Formula; Space group; Case; Theory; Result
BaNiF4; R3m; transition: Curie; r2SCAN fit to orders; "mean-field Curie temperature by the fit to orders 275 K; Curie-Weiss temperature by the fit to orders -271 K; magnon bandwidth by the fit to orders 103 meV"
MgTeO3; #161; -; r2SCAN+rVV10; "density 5.07 g/cm³; energy above competing phases 235 meV/atom; cohesive energy 4.30 eV/atom"